Simulation summary

fluorine incorporated in place of oxygen in an amorphous Ga-Zn-O network (Ga-to-Zn ratio of 1 to 2) by HSE06 (relaxed in HSE06) (remark: a learned potential made the glass; not checked against measurements) => standard deviation over sites of the reaction energy of filling the O vacancy (from ½F2, charge 0 when empty and +1 when filled, Fermi level at the conduction band minimum) 0.38 eV, standard deviation over sites of the reaction energy of filling the O vacancy (from ½F2, charge +2 when empty and +1 when filled, Fermi level at the conduction band minimum) 0.43 eV